crystal & symmetry & case & functional & result \\
\hline
vanadium aluminium carbide & No. 194 & vacancy-assisted Cr migration, occupying the Al lattice site, associated with a missing Al atom & r2SCAN meta-GGA & magnetic moment of Cr (at the transition state) 3.15 μB; relaxation volume (at the transition state) 1.2 Å³; shortest Cr-V distance (at the transition state) 2.45 Å; shortest Cr-Al distance (at the transition state) 2.50 Å \\
Ti5Si3 & P63/mcm & Cr migration by the interstitial mechanism & optB86b-vdW on r2SCAN geometries & magnetic moment of Cr (in the lowest state) 1.17 μB \\